Computed values

| Compound | Symmetry | System | Method | Remark | Result |
|---|---|---|---|---|---|
| amorphous In-Ga oxide (In:Ga = 1:2) | - | Ga atom (bonded to 4 O; 3.59 Å from the defect) at an O vacancy holding two H (charge 0; as two H on metals; the missing O was bonded to 2 In and 1 Ga; nearest metals Ga at 1.9 Å, Ga at 2.7 Å, In at 2.9 Å, Ga at 3.2 Å and In at 3.3 Å) | r²SCAN | such values missed their lab check; a learned potential made the glass; the sign means little, as η is near 1 | quadrupole coupling C_Q of ⁷¹Ga -23.4 MHz; field-gradient asymmetry η 0.92 |
| interstitial-type O defect near the boundary of non-crystalline Al₂O₃ on non-crystalline SiO₂ | - | 0.3 Å into the amorphous SiO2 from interface 2, bonded to 1 Al + 1 O + 1 Si at charge 0, bonded to 3 Al at charge -2 | TASK | one site in one model; shallow levels aren't counted; its depth differs with its charge | stable charge with the Fermi level at the VBM of amorphous Al2O3 0.00 e; stable charge with the Fermi level at the CBM of amorphous Al2O3 -2 e |
| beta-Ga₂O₃ | C2/m | vacancy–S complex (V_O–S_O), in its lowest form at each charge | r²SCAN | the pair may not be bound; its two charges lie on unlike sites or axes; not checked against measurements | transition level above valence band (+4/+2) 0.22 eV; pressure coefficient of the transition level's height above the valence band (+4/+2) 1 meV/GPa; pressure coefficient of the transition level's depth below the conduction band (+4/+2) 44 meV/GPa |
| [Hf(C₄H₃O₅)(OH)₃]2− in water | - | distorted octahedral, singlet, ligand bound by 1 alcohol O and 2 carboxyl O; ligand, in any protonation state: L-malate | B3LYP-D4/C-PCM with no outer waters | - | bond length from Hf to the ligand's alcohol O 2.081 Å; shortest bond length from Hf to the ligand's carboxyl O 2.237 Å; longest bond length from Hf to the ligand's carboxyl O 2.261 Å; shortest bond length from Hf to hydroxide 2.042 Å; longest bond length from Hf to hydroxide 2.050 Å |
| 3C-SiC | - | Ga substituting for Si (Ga_Si), 3C polytype, charge 0, spin 1/2, about C3v symmetry, nucleus: C with 3 Si at 1.86 Å and 1 Ga at 2.11 Å, with the most spin | r²SCAN on HSE06 geometries | in a test radical the isotropic part was over 25% off the all-electron value | isotropic ¹³C hyperfine coupling a 33.4 MHz; axial ¹³C hyperfine coupling b (A∥ = a + 2b) 23.3 MHz |
| amorphous In-Zn oxide (In:Zn = 1:1) | - | O atom (neighbours Zn at 1.90 Å (which has 4 O), Zn at 1.95 Å (4 O), Zn at 1.99 Å (4 O), In at 2.25 Å (5 O); 2.86 Å from the defect) at interstitial H (charge -1; as H on metal; nearest metals In at 1.8 Å, In at 2.7 Å, Zn at 2.9 Å, In at 2.9 Å and Zn at 3.5 Å) | r²SCAN ΔSCF | not checked against measurements; a learned potential made the glass; the structure isn't a minimum in HSE06; usually not the lowest form at this charge; without the cell's charged background, about 0.2 eV higher per unit of positive charge | core-level O 1s binding-energy shift (relative to its element's mean in the defect-free film) -0.06 eV |
| H–Ge(100)-2×1 (two H per dimer, one on each Ge) | - | ordered monolayer of the alkene C8H7F9 (Ge-H* + R-CH=CH2 → Ge-CH2CH2R*, R = 1H,1H,2H,2H-perfluorohexyl), 3.13 molecules per nm², 2 per cell | rev-vdW-DF2 | this kind of calculation missed its lab check | monolayer thickness (from the uncoated surface's top atom to the molecules', not counting H) 9.1 Å |
| amorphous oxide of Ga and Zn in the atomic ratio 2:1 | - | O atom (bonded to 2 Ga and 1 Zn; 2.75 Å from the defect) at interstitial H (charge -1; as H on metal; nearest metals Ga at 1.7 Å, Zn at 1.8 Å, Ga at 2.2 Å, Zn at 3.0 Å and Ga at 3.1 Å) | LAK on r²SCAN geometries | such values missed their lab check; a learned potential made the glass; usually not the lowest form at this charge | quadrupole coupling C_Q of ¹⁷O 3.36 MHz |
| As substituting for Si at the Σ3 (112)[1-10] symmetric tilt grain boundary in diamond-cubic Si | - | substituting on the most compressed Si site, charge +1, one solute atom per 1.45 nm² | r²SCAN | not checked against measurements; no finite-size charge correction | segregation energy from a substitutional site in bulk Si (negative if bound) -0.18 eV |
| gaseous ZnHEt | - | name: ethylhydridozinc | binary-encounter-Bethe (BEB) theory on G0W0 levels//ωB97X-D3(BJ) | this method missed its lab check | peak total electron-impact ionization cross section 9.68 Å² |
| Si₀.₅Ge₀.₅(100)-2×1 capped with one Cl per dimer atom | - | etch step Cl(g) → Cl (on the site's own Si), with the surface's Ge-Si parted (the first reaction of Cl• near the Si-Si back bond of (*Ge)(*Si)SiCl2; once the site has reacted with 1 Cl2), 1.22 nm² cell | HSE06-D3(BJ)//r²SCAN+rVV10 | this method missed its lab check on barriers; another bond may react more easily; includes the strain of a crowded layer; one random arrangement of the alloy; semilocal DFT tends to lower or remove radicals' barriers; the etchant has already bound at the start; the saddle covers only part of the step; the saddle may be that of another motion | reverse barrier 1.52 eV |
| SiH2CH3 adsorbed on Ru/Si-terminated CsCl-type RuSi(110) precovered with 16.5 Ru per nm² | - | 0.97 nm² cell | RPBE//rev-vdW-DF2 | the same calculation in rev-vdW-DF2 missed its lab check on clean surfaces; the program warned about an electronic state | formation energy (against CH4(g), SiH4(g) and H2(g)) -1.29 eV; change in adsorption energy from the clean surface (positive if weaker) -0.86 eV |
| reaction 2 Ni(EtCp)2(g) + 3 [Al(CH3)2Cl]2(g) + 5/2 H2(g) → Ni2Al3(s) + 3 Al(CH3)Cl2(g) + 4 cyclo[C(CHCH3)CHCHCHCH](g) + 9 CH4(g) | - | - | ωB97M(2) with measured sublimation enthalpies and rev-vdW-DF2's formation energy of the solid | the same calculation in ωB97M-V missed its lab check | reaction enthalpy at 298 K 1.15 eV |
| CdTe | F-43m | in biaxial tension in (111), equal strains in the plane, free along its normal | r²SCAN | past the first instability in r2SCAN | strain normal to the plane (at 16% biaxial strain) -9.6 %; strain normal to the plane (at 18% biaxial strain) -10.4 %; strain normal to the plane (at 20% biaxial strain) -11.1 %; strain normal to the plane (at 22% biaxial strain) -11.8 %; strain normal to the plane (at 24% biaxial strain) -12.4 %; strain normal to the plane (at 26% biaxial strain) -12.9 % |
| bare, unpassivated (100) TiN | - | N atom (in C2H6N; bonded to 2 C, and to Ti of the surface) of the adsorbed product of the step Zr(NMe2)4 → Zr(NMe2)3* + NMe2*, coverage 0.86 per nm² | r²SCAN ΔSCF on r²SCAN+rVV10 geometries | its lab check passed, but had no case like this; the program warned about the relaxation's electronic state; the product may have lower forms | initial-state part of the N 1s shift (relative to the substrate's own line) -0.27 eV |
| rutile GeO2 | P42/mnm | Ga on Ge's site next to Si on Ge's site, charge 0, spin 1/2, about Cs symmetry, nucleus: Ge with 6 O at 1.83 to 2.05 Å, 2.05 Å from the atom with the most spin | DD-PBE0 on HSE06 geometries | the isotropic part lacks core polarization | isotropic ⁷³Ge hyperfine coupling a 4.25 MHz; axial ⁷³Ge hyperfine coupling b (A∥ = a + 2b) 0.16 MHz |
| monoclinic HfO2 | P21/c | Si on Hf's site next to a vacancy of O, on the O site with 3 Hf neighbours at a mean 2.08 Å, net spin 0 μB at charge -2 and 1 μB at charge -3, in a metastable form at charge -2 | HSE06 | it has rearranged away from the named sites; one charge is never the lowest (negative U); such energies were too low in their lab check | vertical photoionization energy (electron release from charge -3) 1.97 eV |
| wurtzite AlN | P63mc | Na on Al's site, net spin 3 μB at charge +1 and 2 μB at charge 0 | HISS | the spin is unsure; such values missed their lab check | vertical emission energy if radiative (electron capture at charge +1) 4.40 eV; vertical photoionization energy (electron release from charge 0) 6.11 eV; vertical emission energy if radiative (hole capture at charge 0) 0.50 eV; vertical photoionization energy (hole release from charge +1) 2.21 eV |
| α-GaN | - | O–Fe complex (O_N–Fe_Ga), in its lowest form at each charge | r²SCAN | not checked against measurements | lowest principal value of the elastic dipole (positive if it expands the crystal) (charge 0) 2.0 eV; middle principal value of the elastic dipole (positive if it expands the crystal) (charge 0) 3.4 eV; highest principal value of the elastic dipole (positive if it expands the crystal) (charge 0) 3.7 eV |
| GaAs | F-43m | substitutional Ge on the Ga site at the Ga-core 30° Shockley partial, Burgers vector 1/6⟨112⟩, line along ⟨110⟩, glide plane (111), core structure: glide set, with its core atoms paired along the line, one defect per 16.0 Å of line | r²SCAN | - | distance from Ge to its nearest atom (at the core, charge +1) 2.42 Å; Löwdin charge of Ge (at the core, charge +1) 0.15 e; distance of its best site from the core's centre (charge +1) 0.8 Å; excess Voronoi volume of its best site in the clean core (charge +1) -1.0 % |
| bare Au(111) | - | reaction SiH2Cl2 → SiH2Cl* + Cl* (dissociative adsorption), 1.16 nm² cell | RPBE//r²SCAN+rVV10 | r2SCAN+rVV10 missed its lab check on barriers; a lower path may exist | activation barrier (from the adsorbed state) 1.63 eV; transition-state energy (relative to the separated reactants) 1.99 eV; reverse barrier 0.77 eV; overall barrier (largest rise from any state to a later one) 1.99 eV |
| a free-standing (-111) film of 6 cation layers cut from monoclinic (P21/c) Hf0.5Zr0.5O2 | - | Hf and Zr in alternate planes, bare, doped with 2 Lu for Hf and 1 O vacancy per 44 Å² cell, dopants in the middle layers | r²SCAN on r²SCAN+rVV10 geometries | not checked against measurements | solution energy (taking up bixbyite Lu2O3 and giving off monoclinic HfO2) 0.709 eV per Lu; magnitude of the change on doping in the vacuum-level step 0.02 eV |
| CuAl2 | I4/mcm | free-standing 1.12 nm thick (101) film, 18 atomic layers, both faces Al-terminated and cut 0.34 Å above the next Cu layer, with 4.3 Cl atoms/nm² adsorbed in an ordered layer on the top face | PBEsol on rescaled r²SCAN geometries | not checked against measurements; for the clean film: partly reconstructed from the ideal cut | adsorption energy per Cl atom (against ½ Cl2, negative if bound, without zero-point energy) -2.38 eV |
| α-AlF₃(01-12) at its fivefold-coordinated site | - | ligand transfer F* + SiBr4 → Br* + SiFBr3, which hands Br to a top Al atom (originally bonded to 5 F), 1.92 nm² cell | r²SCAN+rVV10 | the ligand ends on another atom | zero-point correction to the reaction energy (from the separated reactants to the separated products) 0.00 eV |